Relaxed structures from a DFT study of these cases:
- cleavage on the (10-10) plane of AuSn (P63/mmc); NiAs-type structure
- the (10-10) surface of AuSn (P63/mmc); NiAs-type structure, cut between atomic planes 1.26 Å apart, with Sn outermost on both sides

They can include metastable forms, forms that only their symmetry keeps from distorting, and reference structures, such as a clean host or a free molecule. Many lattices were held, and may come from another functional. Learned potentials proposed many of the starting structures, and made any amorphous part.

A slab (10 Au and 10 Sn atoms), relaxed in r2SCAN with the first 6 atoms held:
20
Lattice="4.3571 0 0 0 5.6065 0 0 0 31.4" pbc="T T F"
Au 2.179 0 13.797
Au 2.179 2.803 13.797
Sn 0 4.205 15.054
Sn 2.179 1.402 16.312
Au 0 0 17.57
Au 0 2.803 17.57
Au 2.179 5.205 6.895
Sn 0 3.794 7.477
Sn 2.179 1.518 8.753
Au 0 5.589 9.934
Au 0 2.791 10.139
Sn 2.179 4.254 11.268
Sn 0 1.398 12.551
Sn 2.179 4.201 18.815
Sn 0 1.451 20.099
Au 2.179 5.594 21.228
Au 2.179 2.786 21.433
Sn 0 4.321 22.614
Sn 2.179 0.991 23.89
Au 0 2.402 24.471

A slab (10 Au and 10 Sn atoms), relaxed in r2SCAN with the first 4 atoms held:
20
Lattice="4.3571 0 0 0 5.6065 0 0 0 30.1" pbc="T T F"
Sn 0 1.402 13.797
Au 2.179 0 15.054
Au 2.179 2.803 15.054
Sn 0 4.205 16.312
Sn 2.154 2.872 6.438
Au 4.333 1.564 7.505
Au 2.157 5.385 7.733
Sn 4.336 4.091 8.747
Sn 2.165 1.375 10.053
Au 4.344 2.776 11.268
Au 4.344 5.567 11.31
Sn 2.166 4.181 12.548
Sn 2.191 1.426 17.56
Au 0.013 0.039 18.799
Au 0.013 2.831 18.841
Sn 2.192 4.231 20.056
Sn 0.021 1.515 21.362
Au 2.2 0.222 22.376
Au 0.024 4.043 22.604
Sn 2.203 2.735 23.67

A slab (10 Au and 10 Sn atoms), relaxed in r2SCAN with the first 4 atoms held:
20
Lattice="4.3571 0 0 0 5.6065 0 0 0 30.1" pbc="T T F"
Sn 0 1.402 13.797
Au 2.179 0 15.054
Au 2.179 2.803 15.054
Sn 0 4.205 16.312
Sn 4.347 1.409 6.459
Au 2.167 0.007 7.635
Au 2.17 2.81 7.639
Sn 4.347 4.214 8.678
Sn 2.175 1.406 10.129
Au 4.351 2.826 11.307
Au 4.355 5.589 11.302
Sn 2.175 4.207 12.568
Sn 2.182 1.408 17.541
Au 0.004 0.024 18.799
Au 0.002 2.787 18.811
Sn 2.182 4.212 19.981
Sn 0.01 1.414 21.43
Au 2.187 0.01 22.467
Au 2.191 2.813 22.476
Sn 0.01 4.219 23.649

A slab (20 Au and 20 Sn atoms), relaxed in r2SCAN with the first 8 atoms held:
40
Lattice="4.3571 0 0 0 11.2131 0 0 0 30.1" pbc="T T F"
Sn 0 1.402 13.797
Sn 0 7.008 13.797
Au 2.179 0 15.054
Au 2.179 2.803 15.054
Au 2.179 5.607 15.054
Au 2.179 8.41 15.054
Sn 0 4.205 16.312
Sn 0 9.811 16.312
Sn 0 1.402 6.46
Sn 0 7.008 6.46
Au 2.179 0 7.638
Au 2.179 2.803 7.638
Au 2.179 5.607 7.638
Au 2.179 8.41 7.638
Sn 0 4.205 8.682
Sn 0 9.811 8.682
Sn 2.179 1.402 10.129
Sn 2.179 7.008 10.129
Au 0 2.823 11.306
Au 0 5.586 11.306
Au 0 8.43 11.306
Au 0 11.193 11.306
Sn 2.179 4.205 12.57
Sn 2.179 9.811 12.57
Sn 2.179 1.402 17.539
Sn 2.179 7.008 17.539
Au 0 0.02 18.803
Au 0 2.783 18.803
Au 0 5.627 18.803
Au 0 8.39 18.803
Sn 2.179 4.205 19.98
Sn 2.179 9.811 19.98
Sn 0 1.402 21.427
Sn 0 7.008 21.427
Au 2.179 0 22.47
Au 2.179 2.803 22.47
Au 2.179 5.606 22.47
Au 2.179 8.41 22.47
Sn 0 4.205 23.649
Sn 0 9.811 23.649

A slab (20 Au and 20 Sn atoms), relaxed in r2SCAN with the first 8 atoms held:
40
Lattice="4.3571 0 0 0 11.2131 0 0 0 30.1" pbc="T T F"
Sn 0.001 1.399 13.796
Sn 0.001 7.005 13.796
Au 2.179 2.801 15.054
Au 2.179 5.604 15.054
Au 2.179 8.407 15.054
Au 2.179 11.21 15.054
Sn 0.001 4.202 16.312
Sn 0.001 9.809 16.312
Sn 4.336 6.715 6.303
Sn 2.159 2.722 6.45
Au 2.157 8.15 7.446
Au 2.157 5.3 7.566
Au 4.338 1.563 7.714
Au 2.159 11.018 7.868
Sn 4.337 9.488 8.553
Sn 4.335 4.145 8.756
Sn 2.162 6.84 10.034
Sn 2.16 1.297 10.17
Au 4.341 8.316 11.117
Au 4.339 2.736 11.251
Au 4.341 5.514 11.401
Au 4.341 11.097 11.383
Sn 2.164 9.652 12.506
Sn 2.163 4.121 12.567
Sn 2.195 1.48 17.541
Sn 2.194 7.163 17.602
Au 0.017 0.087 18.707
Au 0.017 5.717 18.725
Au 0.019 2.865 18.857
Au 0.017 8.498 18.991
Sn 2.198 4.304 19.937
Sn 2.197 9.974 20.074
Sn 0.023 1.456 21.351
Sn 0.021 7.327 21.555
Au 2.199 5.796 22.239
Au 0.02 4.038 22.394
Au 2.202 0.302 22.541
Au 2.201 8.665 22.662
Sn 2.199 2.879 23.657
Sn 0.022 10.099 23.805

A slab (20 Au and 20 Sn atoms), relaxed in r2SCAN with the first 8 atoms held:
40
Lattice="4.3571 -5.6065 0 4.3571 5.6065 0 0 0 30.1" pbc="T T F"
Sn 4.357 -4.205 13.797
Sn 4.357 1.402 13.797
Au 2.179 -2.803 15.054
Au 2.179 0 15.054
Au 6.536 0 15.054
Au 2.179 2.803 15.054
Sn 4.357 -1.402 16.312
Sn 4.357 4.205 16.312
Sn 4.357 -4.205 6.46
Sn 4.357 1.402 6.46
Au 2.179 -2.803 7.638
Au 2.179 0 7.638
Au 6.536 0 7.638
Au 2.179 2.803 7.638
Sn 4.357 -1.402 8.682
Sn 4.357 4.205 8.682
Sn 2.179 1.402 10.129
Sn 6.536 1.402 10.129
Au 4.357 -2.783 11.306
Au 4.357 -0.02 11.306
Au 4.357 2.823 11.306
Au 4.357 5.586 11.306
Sn 2.179 -1.402 12.57
Sn 6.536 -1.402 12.57
Sn 2.179 1.402 17.539
Sn 6.536 1.402 17.539
Au 4.357 -5.586 18.803
Au 4.357 -2.823 18.803
Au 4.357 0.02 18.803
Au 4.357 2.783 18.803
Sn 2.179 -1.402 19.98
Sn 6.536 -1.402 19.98
Sn 4.357 -4.205 21.427
Sn 4.357 1.402 21.427
Au 2.179 -2.803 22.47
Au 2.179 0 22.47
Au 6.536 0 22.47
Au 2.179 2.803 22.47
Sn 4.357 -1.402 23.649
Sn 4.357 4.205 23.649
